Computed values

r2SCAN predicts that Sr2CdO3 (space group P-3m1) has a lowest Γ-point phonon frequency excluding acoustic modes (imaginary reported as negative) of 85.93 cm^-1, an average κL at 300 K of 5.064 W/m·K, a lattice thermal conductivity κ⊥ (normal to c) at 300 K of 5.478 W/m·K, a κL along the c axis at 300 K of 4.238 W/m·K and a mean phonon thermal conductivity κph at 300 K, excluding phonon-isotope scattering of 5.098 W/m·K.
vdW-DF gives Sr2Au2CoO2S2 (space group I4/mmm) a net magnetization of 0.3 μ_B/atom.
r2SCAN gives CsAcSe2 (space group P6_3/mmc) ((11-20) in-plane biaxial strain of +0.8%) an out-of-plane strain ε⊥ for the (11-20) orientation of -0.538 %.
PET-OMAD-S (machine-learned potential) predicts that SrAg2GaIn (space group Imm2) (remark: doubtful: it relaxed to a cell whose proportions differ from the given one's by over 8%; without LO-TO splitting) has a maximum zone-center phonon frequency (no LO-TO splitting) of 188 cm^-1.
PBEsol gives Zr3InN (space group Pmmm) an E_form of -1.0 eV per atom.
r2SCAN gives ordered BaCaSi0.5Ge0.5S4 (space group Pm) an electron effective mass of 0.80 m_0.
r2SCAN predicts that Ti2CuPd5 (space group I4/mmm) has a ρ_calc of 9.893 g cm⁻³, a mean nearest-neighbor separation of 2.721 Å, a lattice parameter a of 5.547 Å, a unit-cell parameter c of 7.542 Å, an average nearest-neighbor distance around Pd (CN = 12) of 2.738 Å and an average nearest-neighbor distance around Cu (CN = 12) of 2.738 Å.
SevenNet-0 (machine-learned potential) gives Ga4AsBi3 (space group P-43m) an atomic volume of 31 Å³ per atom.
PBEsol gives Mo4AlSiN2 (space group P-6m2) an E_form of -0.3 eV per atom.
LDA predicts that ordered In0.25Al0.75P0.75Sb0.25 (space group P3m1) (remark: without LO-TO splitting) has a maximum zone-center phonon frequency (no LO-TO splitting) of 450 cm^-1.
r2SCAN gives HfTa2W3C6 (space group P4/mmm) a ρ_calc of 14.78 g cm⁻³, a mean nearest-neighbor separation of 2.203 Å, a lattice parameter a of 3.136 Å, a unit-cell parameter c of 13.29 Å and a mean distance between the tungsten site and the 6 closest atoms of 2.217 Å.
HSE06 gives HfNi5Al4 (space group P4/mmm) an atomic volume of 13 Å³ per atom.